## amorphous SiO₂ with 4.1 OH per 100 Å² of surface, reaction [C5H13O2Si]* + Ru(tmm)(CO)3 → [C5H13O2Si]Ru(tmm)(CO)2* + CO (Ru(tmm)(CO)3 = tricarbonyl(trimethylenemethane)ruthenium) at a full inhibitor layer of trimethoxy(propyl)silane (bound by Si(nPr)(OMe)3 + H* → SiC5H13O2* + CH4O; 2.8 per nm²), less one molecule per cell,, A = 1.45 nm² per cell
r2SCAN+rVV10 results
remark: an unconfirmed saddle; one patch of a glass that a learned potential made; the slab has a lower form
reacting Ru-O distance at the transition state: 2.74 Å
reacting Ru-C distance at the transition state: 2.72 Å